Computed values

PBEsol gives orthorhombic AgO2Pd (Pmmm, #47) (-2% (001) biaxial strain) a lowest zone-center optical phonon frequency (negative if imaginary) of 112.0 1/cm.
r2SCAN predicts that rhombohedral CGe2Pb7 (R3m, #160) has a lowest zone-center optical phonon frequency (negative if imaginary) of 14.26 1/cm.
r2SCAN gives orthorhombic CO2 (C2221, #20) a lowest zone-center optical phonon frequency (negative if imaginary) of -118.7 1/cm, an ε_∞ (isotropic average) of 3.092 and a n_avg (long-wavelength limit, mean over directions) of 1.758. Measurements on CO2 (solid, Pa-3) find a refractive index of 1.41 (at 589 nm).
PBEsol gives triclinic AlCu2InSe2Te2 (P1, #1) a lowest zone-center optical phonon frequency (negative if imaginary) of 55.49 1/cm.
rVV10 predicts that orthorhombic Cl4GeSi (Pmn21, #31) (+2% (100) biaxial strain) has a lowest zone-center optical phonon frequency (negative if imaginary) of 13.29 1/cm.
MACE-MPA-0 (machine-learned potential) predicts that hexagonal SeSn2 (P63/mmc, #194) has a lowest zone-center optical phonon frequency (negative if imaginary) of -37.67 1/cm.
PBEsol predicts that tetragonal EuGaRh (P4/nmm, #129) has a lowest zone-center optical phonon frequency (negative if imaginary) of 77.57 1/cm.
r2SCAN gives rhombohedral BaLa2O6Ti (R3, #146) a lowest zone-center optical phonon frequency (negative if imaginary) of 80.48 1/cm, an ε_∞ (isotropic average) of 4.470, a n_avg (long-wavelength limit, mean over directions) of 2.114 and a birefringence Δn (n_e − n_o) of -0.092.
PBEsol gives AgAuCuSbTe4 (P222) a lowest zone-center optical phonon frequency (negative if imaginary) of 42.60 1/cm.
PBEsol gives CoCuSn2 (P-3m1) a lowest zone-center optical phonon frequency (negative if imaginary) of 136.1 1/cm, an ab-plane electron-phonon resistivity at 300 K of 8.828 μΩ cm, a phonon-limited resistivity along the c axis at 300 K of 24.61 μΩ cm, an e-ph coupling constant of 0.336 and an electron mean free path (EMFP) at 300 K of 8.689 nm.
r2SCAN+D3(BJ) predicts that N2H8AtCl (F-43m) has a lowest zone-center optical phonon frequency (negative if imaginary) of 76.56 1/cm, an ε_∞ (isotropic average) of 3.168, a n_avg (long-wavelength limit, mean over directions) of 1.780 and a birefringence Δn (n_e − n_o) of 0.000.
r2SCAN gives trigonal BrCaO6Rh (P312, #149) a lowest zone-center optical phonon frequency (negative if imaginary) of 186.1 1/cm.
PBEsol gives orthorhombic Si4Ti3W3 (Amm2, #38) a lowest zone-center optical phonon frequency (negative if imaginary) of 99.49 1/cm, an e-ph coupling constant of 0.691 and an electron mean free path (EMFP) at 300 K of 2.766 nm.
r2SCAN+D3(BJ) predicts that orthorhombic BaHN (Pnma, #62) has a lowest zone-center optical phonon frequency (negative if imaginary) of 47.86 1/cm, an ε_∞ (isotropic average) of 4.517 and a n_avg (long-wavelength limit, mean over directions) of 2.125.
PBEsol predicts that gamma-GeMg2O4 (+3% [001] uniaxial strain) has a lowest zone-center optical phonon frequency (negative if imaginary) of 191.6 1/cm.
PBEsol predicts that tetragonal Cs2I2K2O (I4/mmm, #139) has a lowest zone-center optical phonon frequency (negative if imaginary) of 32.11 1/cm, an ε_∞ (isotropic average) of 3.163 and a n_avg (long-wavelength limit, mean over directions) of 1.778.
r2SCAN predicts that tetragonal Na2RbSe4Ta (I-42m, #121) (P = 4 GPa) has a lowest zone-center optical phonon frequency (negative if imaginary) of 42.03 1/cm, an ε_∞ (isotropic average) of 4.511, a n_avg (long-wavelength limit, mean over directions) of 2.124 and a birefringence Δn (n_e − n_o) of -0.016.
PET-OMat-S (machine-learned potential) predicts that orthorhombic AgAu4Sn3 (Pmm2, #25) (uniaxial ε_[001] = +2%, ε_⊥ = 0) has a lowest zone-center optical phonon frequency (negative if imaginary) of 24.35 1/cm.
PBEsol gives orthorhombic NbO4Y (Cmmm, #65) a lowest zone-center optical phonon frequency (negative if imaginary) of -180.7 1/cm, an ε_∞ (isotropic average) of 5.319 and a n_avg (long-wavelength limit, mean over directions) of 2.306.
r2SCAN predicts that trigonal CGeSn6 (P3m1, #156) has a lowest zone-center optical phonon frequency (negative if imaginary) of 30.10 1/cm.
HSE06 gives LaLiO2 (R-3m) a lowest zone-center optical phonon frequency (negative if imaginary) of 171.9 1/cm.
PBEsol gives CaWO4 (I41/a) (+1% uniaxial strain along [001]) a lowest zone-center optical phonon frequency (negative if imaginary) of 74.60 1/cm, an ε_∞ (isotropic average) of 3.908, a n_avg (long-wavelength limit, mean over directions) of 1.977 and a birefringence Δn (n_e − n_o) of 0.022. Measurements on unstrained CaWO4 (scheelite, I41/a) find an electronic permittivity of 3.65 (in the basal plane), a refractive index of 1.918 (at 589 nm) and a size of the birefringence of 0.016 (single crystal, at 589 nm).
PBEsol predicts that tetragonal BaLaO5Zr2 (P4/mmm, #123) has a lowest zone-center optical phonon frequency (negative if imaginary) of 63.31 1/cm, an ab-plane electron-phonon resistivity at 300 K of 61.66 μΩ cm, a phonon-limited resistivity along the c axis at 300 K of 174.6 μΩ cm, an e-ph coupling constant of 0.579 and an electron mean free path (EMFP) at 300 K of 3.928 nm.
PBEsol predicts that trigonal CdHg3Te6Zn2 (P3m1, #156) has a lowest zone-center optical phonon frequency (negative if imaginary) of 16.60 1/cm, a direction-averaged lattice contribution to the thermal conductivity at 300 K of 1.521 W/(m·K), a phonon thermal conductivity κ_ph in the plane normal to c at 300 K of 1.772 W/(m·K) and a lattice thermal conductivity (κ_xx + κ_yy + κ_zz)/3 at 300 K with one isotope per element of 1.533 W/(m·K).